tetragonal ordered Hf<sub>0.25</sub>Zr<sub>0.75</sub>C (P4/mmm) (+1% biaxial strain in the (001) plane) was studied in PBEsol, where its DOS within ~0.2 eV of E<sub>F</sub> equals 0.149 states/eV per atom, its strain energy equals 4.260 meV atom⁻¹ and its mean biaxial stress (tension positive) equals 5.360 GPa. Within PBE, rhombohedral LiMoN<sub>2</sub> (R3m) (-1% biaxial strain in the (10-10) plane) is found to have a DOS within ~0.2 eV of E<sub>F</sub> of 0.625 states/eV per atom, a mean carrier speed at the Fermi energy of 3.003 10⁵ m/s, a strain energy of 2.056 meV atom⁻¹ and a mean biaxial stress (tension positive) of -3.367 GPa.